Calculations on a (001) slab of orthorhombic LiMgN (space group Pnma) (5.0 Å film) with GGA-PBE (remark: doubtful: it includes the strain energy of another functional's geometry) yield a surface energy of 1.83 J/m². With r²SCAN+rVV10, we obtain for a sheet of HfSnPt2S8 an ionization potential of 6.58 eV.